tetragonal V2W10N13 in P4/mbm, #127 / r²SCAN / calculated VBM–CBM gap 0.00 eV